Computed values

HSE06 predicts that a palladium-on-copper substitution (next to 4 Cu, 2 Fe and 8 Hf) in Hf₄FeCu₃ [Pmmm, #47] (1 out of 12) (remark: doubtful: the cells may differ in a second way, such as a distortion that only some of them made, so their differences needn't come from the stated change) has a substitution energy E_sub of -1.50 eV.
r²SCAN predicts that a molybdenum-on-scandium substitution in LaSc₂O₄ [I4₁/amd, #141] (1 out of 8) has a substitution energy E_sub of 3.76 eV.
r²SCAN+D3(BJ) gives V substituting for Ta (site 1 of 3) in TaSe2 [P-6m2] (1 in 12) (remark: doubtful: the cells may be in different spin or electronic states, so their differences needn't come from the stated change) a substitution energy E_sub of -0.13 eV.
PET-OMAD-S (machine-learned potential) gives a phosphorus-on-selenium substitution in Ge₃SeTe₂ [P3m1, #156] (1 out of 4) a substitution energy E_sub of 0.77 eV.
OFR2 gives a zinc-on-gallium substitution (4-fold site) in Ga₃S₄ [I4₁/amd, #141] (1 out of 12) (remark: doubtful: it includes the strain energy of another functional's geometry) a substitution energy E_sub of -1.03 eV.
HSE06 predicts that a platinum-on-lithium substitution in Li₂MnBr₄ [Cmmm, #65] (1 out of 8) has a substitution energy E_sub of 4.52 eV.
r²SCAN predicts that Bi substituting for S (site 1 of 2) in SnHgS2 [P3m1] (1 in 18) (remark: doubtful) has a substitution energy E_sub of 2.15 eV.
HSE06 gives a zinc-on-cadmium substitution in BaPt₂Cd₄ [P4₂/mnm, #136] (1 out of 16) a substitution energy E_sub of -0.02 eV.
r²SCAN+SOC gives a zirconium-on-hafnium substitution in K₂HfPoO₆ [Fm-3m, #225] (1 out of 4) a substitution energy E_sub of 0.11 eV.
PBEsol+D3 predicts that an antimony-on-germanium substitution (6-fold site) in Al₆Ge₅ [R-3c, #167] (1 out of 30) (remark: doubtful: it includes the strain energy of another functional's geometry) has a substitution energy E_sub of 0.57 eV.
HSE06 predicts that an iodine-on-tellurium substitution in Ga₄SnSb₂Te [I-42m, #121] (1 out of 4) (remark: doubtful) has a substitution energy E_sub of 1.29 eV.
MACE-MPA-0+D3(BJ) (machine-learned potential) predicts that Pb substituting for Ge in Ag2CdGeS4 [Pmn21] (1 in 4) has a substitution energy E_sub of 1.33 eV.
PBEsol gives Hf substituting for Ti in TiTaCr4 [F-43m] (1 in 4) a substitution energy E_sub of 0.14 eV.
HSE06 gives a zirconium-on-titanium substitution in TiNb₂Ga₂ [P4/mbm, #127] (1 out of 6) a substitution energy E_sub of -0.07 eV.
SevenNet-0 (machine-learned potential) gives Cd substituting for Cr in CrRh3 [Pm-3m] (1 in 8) a substitution energy E_sub of 0.51 eV.
HSE06 predicts that Li substituting for Co in TiCoSi [P-62m] (1 in 9) has a substitution energy E_sub of 0.77 eV.